Calculated properties

crystal; system; functional; remark; result
normal Si-O bond in the near-interface region of the HfO2/Si(001) stack; 0.4 Å into the Si from interface 1, the upper (001) face of Si against HfO2, total charge 0, reaction: among the atoms of Si-O + HF, a step that breaks Si-O, Hf-O, O-Hf, O-H, Hf-F, Hf-O, O-Hf, Hf-O and Hf-F and forms Si-F, O-H, O-Hf, O-Hf, Hf-O, Hf-O and O-Hf; RPBE; "one path at one site in one model; a more direct path may be much lower; may include a change elsewhere in the stack; not checked against measurements"; saddle-point energy relative to the neutral site and HF at infinite separation 2.26 eV
O vacancy near the interface of SiO2 on Si0.5Ge0.5(001) at the in-plane lattice constant of Si; 5.7 Å into the amorphous SiO2 from interface 1, total charge 0, reaction: Si-Si + HF → Si-F + H-Si; HSE06; "one path at one site in one model; not checked against measurements"; "saddle-point energy relative to the neutral site and HF at infinite separation 1.48 eV; energy of the final state with respect to the neutral site plus free HF -2.38 eV"
regular arsenic-arsenic bond near the interface of Al2O3 with the arsenic-terminated (001) face of In0.5Ga0.5As; 1.2 Å into the In0.5Ga0.5As from interface 2, the lower As-terminated (001) face of In0.5Ga0.5As against Al2O3, total charge 0, reaction: among the atoms of As-As + HF, a step that breaks As-H, As-As and Al-F and forms As-As, As-H, Al-O, Al-F, O-Al and Al-F; r2SCAN+rVV10; "one path at one site in one model; a more direct path may be much lower; not checked against measurements"; saddle-point energy relative to the neutral site and HF at infinite separation 0.09 eV